First-principles data

Within r2SCAN with HSE06 band edges, Pt2Si on Si(111), with segregated Pd (remark: this method failed its lab check) is found to have an n-type barrier height of 0.68 eV and a p-type barrier height of 0.44 eV.

Within r2SCAN+rVV10, Au(001) deposited on HfO$_{2}$(101) (tetragonal zirconia structure) is found to have an interfacial spacing d of 2.06 Å.

the tetragonal TeO$_{2}$(110)/trigonal Tm$_{2}$O$_{2}$S(0001) interface was studied in r2SCAN+rVV10 with HSE06 band edges (remark: 4f levels left out), where its valence band discontinuity ΔE$_{v}$ (positive if higher in TeO$_{2}$) equals -0.70 eV and its conduction band discontinuity ΔE$_{c}$ (positive if higher in TeO$_{2}$) equals -0.71 eV.

Within r2SCAN+rVV10 with HSE06 band edges, the cubic CaF$_{2}$(110)/cubic La$_{2}$Hf$_{2}$O$_{7}$(110) interface is found to have a valence band discontinuity ΔE$_{v}$ (positive if higher in CaF$_{2}$) of -2.38 eV and a conduction band discontinuity ΔE$_{c}$ (positive if higher in CaF$_{2}$) of 1.21 eV.

Within r2SCAN with HSE06 band edges, Lu$_{3}$Ni deposited on a-ZrO$_{2}$ (remark: a learned potential made the glass; doubtful) is found to have a p-type barrier height of 4.32 eV.

Within r2SCAN meta-GGA, Hf$_{3}$Nb deposited on a-HfO$_{2}$ (remark: a learned potential made the glass; this method failed a lab check: effective work function on HfO₂) is found to have a WF_eff of 3.572 eV.

Within r2SCAN meta-GGA, the interface between YIn$_{3}$ and diamond(001) is found to have a specific interfacial energy of 4.27 J m⁻².

Within r2SCAN+rVV10, rhombohedral YOF(0001) on top of orthorhombic Ca$_{2}$SnO$_{4}$(010) is found to have an interface separation energy of 0.99 J m⁻², a minimum distance across the interface d$_{min}$ of 2.24 Å and an interface dipole potential of 1.41 eV.

RuAl(110) deposited on LiYF$_{4}$(101) (scheelite type) was studied in r2SCAN+rVV10 with HSE06 band edges, where its n-type barrier height equals 4.02 eV.

Within r2SCAN with HSE06 band edges, Sr$_{3}$Ta deposited on a-Al$_{2}$O$_{3}$ (remark: a learned potential made the glass; doubtful) is found to have a p-type barrier height of 4.967 eV.

crystalline W$_{3}$Cr deposited on a-Al$_{2}$O$_{3}$, with 7 interfacial O atoms per nm² was studied in r2SCAN meta-GGA (remark: a learned potential made the glass), where its vacuum WF of the gate electrode with the dielectric removed equals 5.462 eV and its unrelaxed work of adhesion equals 2.168 J m⁻².

Within r2SCAN meta-GGA, B in place of Ge or Si at the interface of Ge on Si(110) (1.59×10¹⁴ per cm²) is found to have an energy at the substitutional site in the second Ge atomic layer relative to the main interface site of 0.00 eV and an energy of the substitutional solute deep inside the Ge region, relative to the primary interface site of -0.13 eV.